First-principles data

According to transition-state theory on ωB97M-V//PBE0-D3(BJ), the gas-phase reaction AsH2(SMe) → AsH + MeSH (remark: not checked against measurements; the products need a change of spin) has a log10 k∞ (s⁻¹) at 200 °C of -6.4, a log10 k∞ (s⁻¹) at 300 °C of -2.9 and a log10 k∞ (s⁻¹) at 400 °C of -0.4.

According to transition-state theory on CCSD(T)//PBE0-D3(BJ), the gas-phase reaction GaH2Br → GaH + HBr (remark: not checked against measurements) has a log10 k∞ (s⁻¹) at 200 °C of -9.7, a log10 k∞ (s⁻¹) at 300 °C of -5.5 and a log10 k∞ (s⁻¹) at 400 °C of -2.6.

At the transition-state theory on r²SCAN-D4//PBE0-D3(BJ) level, the gas-phase reaction AlH2(vinyl) → AlH3 + C2H2 (remark: not checked against measurements; the saddle lies below the separated products) shows a log10 k∞ (s⁻¹) at 200 °C of -6.1, a log10 k∞ (s⁻¹) at 300 °C of -2.7 and a log10 k∞ (s⁻¹) at 400 °C of -0.3.

According to transition-state theory on r²SCAN-D4//PBE0-D3(BJ), the gas-phase reaction Zr(NHEt)(NMe2)3 → ZrH(NMe2)3 + HN=CHMe (remark: not checked against measurements; the saddle lies below the separated products) has a log10 k∞ (s⁻¹) at 200 °C of -5.1, a log10 k∞ (s⁻¹) at 300 °C of -1.9 and a log10 k∞ (s⁻¹) at 400 °C of 0.3.